Simulation summary

According to r2SCAN with semicore states, an O atom (bonded to 3 In and 1 Ga at 1.84 to 2.65 Å) in amorphous InGaO_x (In/Ga = 2/1) (defect-free quenched configuration #5) (remark: such values missed their lab check; a learned potential made the glass) has an electric quadrupole coupling constant C_Q of the O-17 nucleus of -3.47 MHz.